[PBE+D3(BJ)] ordered Bi2S1.5Te1.5, two-dimensional (2D) nanosheet: hole effective mass m_h* harmonically averaged over directions = 0.275 mₑ
[LDA] ordered Ge0.5Si0.5O2 (space group C2), -1.6% biaxial strain in the (001) plane (remark: doubtful): hole effective mass m_h* harmonically averaged over directions = 3.663 mₑ
[GGA-PBE] ordered Ba0.5Sr0.5HfO3 (space group P4/mmm) (remark: doubtful): hole effective mass m_h* harmonically averaged over directions = 1.214 mₑ
[GGA-PBE] HfO6PbSc2 (space group P4/mmm) (remark: doubtful): hole effective mass m_h* harmonically averaged over directions = 1.356 mₑ
[r²SCAN+D3(BJ)] ordered In0.25Sc0.75N (space group P-6m2): hole effective mass m_h* harmonically averaged over directions = 0.340 mₑ
[WC] InN4Sc2Y (space group Pmm2), -2% biaxial strain in the (001) plane: hole effective mass m_h* harmonically averaged over directions = 0.440 mₑ
[GGA-PBEsol] Ga6S3Se2Te, two-dimensional (2D) nanosheet, +0.8% uniaxial strain along a shortest lattice vector: hole effective mass m_h* harmonically averaged over directions = 0.261 mₑ, total energy per atom referenced to zero strain = 0.340 meV atom⁻¹, uniaxial stress (tension positive) = 0.541 N/m
[LAK] GaO3Sc (space group P63/mmc): hole effective mass m_h* harmonically averaged over directions = 1.116 mₑ
[revPBE] Li2O6PTa (space group R3): hole effective mass m_h* harmonically averaged over directions = 2.486 mₑ
[GGA-PBEsol] Be2MgO5Zn2 (space group Cm), -1.5% biaxial strain in the (001) plane (remark: doubtful): hole effective mass m_h* harmonically averaged over directions = 1.619 mₑ
[GGA-PBEsol] Cs2HgS (space group Fm-3m): hole effective mass m_h* harmonically averaged over directions = 0.992 mₑ, Hill-averaged shear modulus G_H = 8.48 GPa, Young's modulus E in the Hill approximation = 21.99 GPa, elastic tensor component C11 = 24.83 GPa, elastic tensor component C12 = 14.67 GPa
[GGA-PBE] 2H-CSi (space group P63mc), -1.2% biaxial strain in the (10-10) plane: hole effective mass m_h* harmonically averaged over directions = 0.765 mₑ [measured: unstrained CSi (6H, P63mc): hole mass 1 m_e]
[r²SCAN+rVV10] Ba2O6PbTi (space group Amm2), -1.5% uniaxial strain along [100] (remark: doubtful): hole effective mass m_h* harmonically averaged over directions = 0.594 mₑ
[r²SCAN+D3(BJ)] MgO4Sn3 (space group Pmm2): hole effective mass m_h* harmonically averaged over directions = 0.588 mₑ
[rSCAN] Cd7S6Se (space group R3m): hole effective mass m_h* harmonically averaged over directions = 0.446 mₑ
[GLLB-SC] ordered ZnSe0.5Te0.5 (space group P3m1), -2.4% uniaxial strain along [0001]: hole effective mass m_h* harmonically averaged over directions = 0.299 mₑ